DFT results

Crystal; Symmetry; Case; Theory; Remark; Result
NbAs; I41md; free-standing 0.52 nm thick (100) film, 3 atomic layers; r²SCAN; magnetic here, unlike the bulk, perhaps spuriously; "largest atomic moment, m_max 0.76 μ_B; lowest site magnetic moment (largest moment taken as positive) -0.26 μ_B; net magnetic moment per 12-atom cell (sum of atomic moments) 1.13 μ_B"
(1 1 12)[1-10] STGB in C11b WSi2; -; -; GGA-PBEsol; not checked against measurements; work of separation 3.22 J/m^2